Simulation summary

Task: estimate the r2SCAN meta-GGA result for substitutional Al solute on the Ti site at the (0001) deformation fault (I2) in hexagonal titanium (P6$_3$/mmc) (remark: this method probably overstates the magnetism).
Answer: m_Al at the fault-plane nearest site 0.00 μ_B